Simulation summary

| Formula | Case | Method | Remark | Mean ICOHP per Br–Hf bond, added Br with 2 Hf neighbours [eV] | Mean BO(Br–Hf) by ICOBI, added Br bonded to 2 Hf |
|---|---|---|---|---|---|
| surface of amorphous HfO2, initially clean, on which O atoms at an areal density of 5.0 nm⁻² have each been replaced with 2 Br | surface unit cell of 1.20 nm² | r²SCAN+rVV10 | a rebuilt layer, which a real surface needn't reach; from a provisional projection; one patch of a glass that a learned potential made | -3.03 | 0.51 |